Computed values

a trigonal Na<sub>3</sub>InCl<sub>6</sub>(0001) slab (t<sub>film</sub> = 6.2 Å) was studied in HSE12s, where its calculated direct band gap equals 5.668 eV.

Within r2SCAN+D3(BJ)-ATM, K<sub>2</sub>CdGeO<sub>4</sub> (No. 82) is found to have a calculated direct band gap of 3.062 eV.